First-principles data

PBE gives the (100) surface of WMoSi4 (C2/m) (3.9 Å film) an electronic density of states near the Fermi level (within about 0.2 eV) of 1.084 states/eV per atom.
PBEsol predicts that orthorhombic Nb2AsP (#44) (remark: doubtful) has an electronic density of states near the Fermi level (within about 0.2 eV) of 0.183 states/eV per atom.